Calculated properties

## tetragonal Hg2SiO4 in I-42d
HSE06 results
formation energy per atom: -1.37 eV atom⁻¹

## orthorhombic CrCo2B4 (chromium cobalt boride) in Immm
PBE results
elastic shear modulus: 176 GPa
Young's modulus E: 442 GPa

## orthorhombic Si2O3(OH)2·2H2O in Fdd2
r2SCAN+rVV10 results
volume per atom: 11.2 A^3/atom

## orthorhombic BaGdCuTe2Se in Cmcm
r2SCAN results
formation energy per atom: -1.59 eV atom⁻¹

## monoclinic LiHoO2 (lithium holmium oxide) in P21/c
r2SCAN+rVV10 results
mass density: 6.75 g/cm^3
formation energy with respect to competing phases: 17 meV atom⁻¹

## orthorhombic KSi2N3 in Cmc21
r2SCAN results
mass density: 3.40 g/cm^3
cohesive energy per atom: 5.21 eV atom⁻¹

## orthorhombic GdCoGa intermetallic in Pnma
r2SCAN results
formation energy per atom: -0.35 eV atom⁻¹

## BaCaSb in Pnma
r2SCAN+rVV10 results
volume per atom: 36.5 A^3/atom

## monoclinic Cu2Ni3O5 (copper nickel oxide) in C2/c
r2SCAN results
mass density: 6.82 g/cm^3
cohesive energy per atom: 4.57 eV atom⁻¹

## CsCo2As2 in I4/mmm, compare: mixture
RPBE results
Eg (RPBE): 0.00 eV

## orthorhombic La2Al3SiH2 in Imm2
r2SCAN results
formation energy per atom: -0.54 eV atom⁻¹

## tetragonal Sm2Pt2Cd intermetallic in P4/mbm, element: H
r2SCAN results
mean binding energy of the H atoms taken up on filling: 0.16 eV

## D019 Fe3Ge in P63/mmc
PET-OMATPES, in a cluster expansion on structures that the potential relaxed and DFT didn't results
order–disorder temperature TOD from a cluster expansion (CE) of ML-potential energies: 1747 K
complete disordering temperature (MLIP-based cluster expansion): 1848 K
antisite fraction at 1000 K from an MLIP-based cluster expansion: 0.0 %
ordering energy from an MLIP-based cluster expansion: 121 meV atom⁻¹

## beta-NiZn in Pm-3m
r2SCAN results
largest local moment: 0.21 μB
saturation magnetisation μ_0M_s: 0.10 T
Fermi-level spin polarization magnitude: 11 %
energy by which FM order is favored over the best competing order: 6 meV per magnetic atom

## cubic FeCoP (iron cobalt phosphide) in F-43m
r2SCAN results
calculated E_gap: 0.00 eV

## C-type CrP3O9
r2SCAN+U results
remark: the magnetic order is undecided
net magnetization: 0.23 Bohr magnetons per atom

## L21 UPd2In
r2SCAN results
calculated E_gap: 0.00 eV
expt.: band gap 0 eV (MnCu2Al type, a metal, no gap)

## rhombohedral NaTlS2 (sodium thallium sulfide) in R-3m
r2SCAN results
mass density: 5.44 g/cm^3
formation energy with respect to competing phases: 6 meV atom⁻¹
cohesive energy per atom: 2.95 eV atom⁻¹

## tetragonal LaMgSb (lanthanum magnesium antimonide) in P4/nmm
r2SCAN results
net magnetization: 0.15 Bohr magnetons per atom

## orthorhombic Tl2AuNbO4 (thallium gold niobium oxide) in Amm2
r2SCAN+rVV10 results
mass density: 9.77 g/cm^3
formation energy with respect to competing phases: 49 meV atom⁻¹
cohesive energy per atom: 4.96 eV atom⁻¹

## rhombohedral Ba2EuBiO6 (barium europium bismuth oxide) in R-3
HSE06 results
formation energy per atom: -2.27 eV atom⁻¹

## tetragonal Mn2Rh4GaGe (manganese rhodium gallium germanide) in P4/nmm
r2SCAN results
mass density: 10.08 g/cm^3
formation energy with respect to competing phases: 6 meV atom⁻¹
cohesive energy per atom: 5.02 eV atom⁻¹
total density of states (TDOS) at EF: 0.17 per eV per atom

## monoclinic KCuFe2O4 (potassium copper iron oxide) in C2/m
r2SCAN results
volume per atom: 15.9 A^3/atom

## trigonal PbMg2Se3 (lead magnesium selenide) in P-3m1
HSE06 results
calculated direct band gap: 1.94 eV

## tetragonal PbSiN2 in I-42d
HSE06 results
calculated direct band gap: 1.51 eV

## rhombohedral LiMgF3 (lithium magnesium fluoride) in R3c
PBE results
net magnetization: 0.00 Bohr magnetons per atom

## triclinic AgBeBO3 in P1
r2SCAN+rVV10 results
formation energy per atom: -2.04 eV atom⁻¹

## monoclinic Li2NiAlO4 (lithium nickel aluminum oxide) in P2/m
PBEsol+DMFT at 600 K results
proportion of states on the magnetic ions at that gap's poorer edge: 1 %

## triclinic Hg9O6Br2 in P-1
r2SCAN+D4 results
mass density: 10.31 g/cm^3
formation energy with respect to competing phases: 78 meV atom⁻¹

## monoclinic Rb3Fe2Br2Cl7 in C2/m
r2SCAN+U+rVV10 results
formation energy with respect to competing phases: -5 meV atom⁻¹

## hexagonal K3Be3BP4 in P63/mmc
a learned potential, on a structure that the potential relaxed and DFT didn't results
V_MLIP (MLIP-relaxed geometry, not DFT-relaxed): 21.16 A^3/atom
MLIP formation energy (MLIP-relaxed structure, no DFT relaxation): -0.444 eV atom⁻¹
MLP-predicted formation energy with respect to competing phases for a structure relaxed by the MLP only, without DFT: 106 meV atom⁻¹

## triclinic Ra4SrUO8 (radium strontium uranium oxide) in P1
r2SCAN results
formation energy per atom: -2.97 eV atom⁻¹